[r2SCAN+D3(BJ)] AgNCO (space group Cmcm), Cr dopant on an Ag site, 12.5% Cr substitution: net spin moment of the cell = 4.998 μB, largest spin moment on one atom = 3.645 μB
[HISS] Cr3B2 (space group P4/mbm), (1 0 1)-oriented surface, film 8.9 angstroms in thickness: calculated band gap = 0.0 eV; vs experimental value: bulk Cr3B2 (phase not stated): band gap = 0 eV (metallic, no gap)
[r2SCAN] HfFeCoGa (space group F-43m), Zn dopant on a Ga site, sublattice concentration 1/8: density of states within about 0.4 eV of the Fermi level = 0.537 states/eV per atom
[LDA] CdClI, isolated sheet: electron affinity = 3.4 eV
[PBEsol] SnHgS2 (space group R-3m) (remark: without LO-TO splitting): highest zone-center phonon = 338 cm⁻¹
[PBEsol] In2AlAs3 (space group P-3m1) (remark: doubtful): density of states within about 0.4 eV of the Fermi level = 0.452 states/eV per atom
[r2SCAN] PtPd5Cu6 (space group Cmmm), (010) surface, 18.9 Å film (remark: doubtful): density of states within about 0.2 eV of the Fermi level = 0.994 states/eV per atom
[r2SCAN] Bi2SnO5 (space group Cmc21): density = 8.061 g/cm³, mean distance to the nearest neighbour = 2.056 Å, lattice constant a = 16.61 Å, lattice constant b = 5.577 Å, lattice constant c = 5.484 Å, mean distance from Sn to its 4 nearest neighbours = 1.965 Å
[r2SCAN+D3(BJ)] HfSSe (space group P-1), Cl substituting for S, 1 in 12: lattice constant a = 6.360 Å, lattice constant b = 7.101 Å, lattice constant c = 7.107 Å, mean distance from the doped site to its 3 nearest neighbours = 2.684 Å, change in volume per atom = -0.260 %
[MS0] paratellurite (TeO2), Cu dopant on a Te site, sublattice concentration 1/16 (remark: doubtful: it includes the strain energy of another functional's geometry): substitution energy = 3.5 eV
[r2SCAN] TiV2Si6 (space group C222), neutral missing vanadium atom, 36-atom supercell: mean outward shift of the defect site's first shell of neighbours = -0.021 Å, largest shift of a host atom = 0.100 Å
[HSE06] PdAgZn2 (space group P4/mmm), (1 1 0)-oriented surface, film 6.0 angstroms in thickness (remark: doubtful: it includes the strain energy of another functional's geometry): surface energy = 1.1 J/m²
[BEEF-vdW] SrRhO6At (space group P312), neutral At self-interstitial, 27-atom supercell, referenced to the pure elements: formation energy = 3.9 eV
[HSE06] MgPb7Se8 (space group P-1), neutral missing Se atom (site 2 of 4), 32-atom supercell: calculated widest gap near the Fermi level = 0.664 eV, calculated gap between filled and empty levels = 0.664 eV
[HSE06] NbMoGe4 (space group C2/m) (remark: doubtful: it includes the strain energy of another functional's geometry): formation energy = -0.2 eV per atom
[r2SCAN] Y3SbO6 (space group R-3): lattice constant a = 9.630 Å, lattice constant c = 11.34 Å, density = 5.300 g/cm³, mean distance to the nearest neighbour = 2.247 Å, mean distance from Sb to its 6 nearest neighbours = 2.289 Å